Computed values

At the r2SCAN+rVV10 level, the reaction O-In(acac)2* + H2O → O-In(OH)(acac)* + Hacac (co-reactant's ligand exchange; following O-H* + In(acac)3 → O-In(acac)2* + Hacac; the grafted In is bonded to one O and one OH of the surface) on α-cristobalite SiO2(101) with 4.9 single silanols per nm² (1.63 nm² cell) shows a vacuum-referenced highest occupied level of the reacted slab once any volatile product has desorbed of -6.44 eV, a lowest unoccupied energy level of the product slab with respect to vacuum, without any gaseous by-product of -2.65 eV and a change in outward dipole moment per cell from the pre-reaction to the post-reaction surface (any gaseous product removed) of 0.36 e Å.